First-principles data

Task: estimate the RPBE//rev-vdW-DF2 result for CO-precovered Ru(0001) (3.9 CO per nm²) with adsorbed CCHC(C)CHCHCC (lateral cell area: 1.02 nm²) (remark: the same calculation in rev-vdW-DF2 missed its lab check on clean surfaces).
Answer: formation energy referenced to gas-phase CH₄ and H₂ 11.54 eV and ΔΔE_ads vs. clean surface (positive = weaker binding) 0.43 eV

Task: estimate the HSE06 (relaxed in HSE06) result for F on O's site in amorphous In-Ga oxide (In:Ga = 3:1) (at an O site originally bonded to Ga at 1.97 Å, In at 2.12 Å, In at 2.19 Å, In at 2.32 Å, Fermi level at the conduction band minimum, against ½F2 and ½O2) (remark: a learned potential made the glass; not checked against measurements; one site in one model).
Answer: formation energy of the defect in the +1 charge state -1.57 eV and formation energy of the defect in the -1 charge state 0.75 eV

Q: What does r²SCAN give for an O vacancy near the interface of amorphous Al2O3 on amorphous InGaZnO4 (6.4 Å into the amorphous InGaZnO4 from interface 1, at a site bonded to 2 In + 2 Zn, Fermi level at the VBM of amorphous InGaZnO4, against O2 molecules) (remark: one site in one model; the defect moves or rebonds away from this site; not converged with the cell's size; a lower structure may be missing; not checked against measurements)?
A: The formation energy, charge state +2 is -0.98 eV.

Q: What does rev-vdW-DF2 give for CH3CH2CH2C adsorbed on Si/Ti-terminated C54-TiSi2(131) (axes a < b < c) (remark: this method missed its lab check)?
A: The formation energy referenced to gas-phase CH₄ and H₂ is 2.26 eV.

Task: estimate the HISS result for self-trapped holes (a peroxide at charge +2) in amorphous In-Ga-Zn oxide (In:Ga:Zn = 4:2:3) (on atoms within a few Å of an O site at the top of the valence band, originally bonded to Zn at 1.90 Å, In at 2.04 Å, In at 2.17 Å, Fermi level at the conduction band minimum, against the perfect film) (remark: a learned potential made the glass; not checked against measurements, and a related check on crystals missed; one site in one model).
Answer: formation energy of the defect in the +2 charge state 3.02 eV

Q: What does r²SCAN+rVV10//rev-vdW-DF2 give for CH₂OH(ads) on Mo(321) (remark: the same calculation in rev-vdW-DF2 missed its lab check)?
A: The formation energy (gas-phase references: CH₄, H₂O, H₂) is 0.24 eV.

Q: What does RPBE//rev-vdW-DF2 give for SiFI₂/CoSi(100) with mixed Co/Si termination (remark: the same calculation in rev-vdW-DF2 missed its lab check; some starts fell apart, so it may be short-lived)?
A: The E_f (vs. HF(g), SiH₄(g), HI(g), H₂(g)) is -3.54 eV.

Task: estimate the RPBE//rev-vdW-DF2 result for CHCHCCH adsorbate on the aluminum-terminated (001) face of θ-CuAl₂ (remark: the same calculation in rev-vdW-DF2 missed its lab check).
Answer: formation energy referenced to gas-phase CH₄ and H₂ 5.80 eV